{"formula": "triclinic Sc2Cl2I3Br", "sg": "P1, #1", "xc": "HSE06+D3", "density [g/cc]": 3.599, "mean NN distance [angstrom]": 2.659, "unit-cell edge length a [angstrom]": 6.747, "lattice parameter b [angstrom]": 6.887, "unit cell dimension c [angstrom]": 7.276, "average distance from I to its 2 nearest neighbors [angstrom]": 2.876}
{"formula": "monoclinic SnPtS2Se2", "sg": "C2, #5", "xc": "r2SCAN", "remark": "doubtful: it includes the strain energy of another functional's geometry", "formation energy per atom [eV per atom]": -0.17}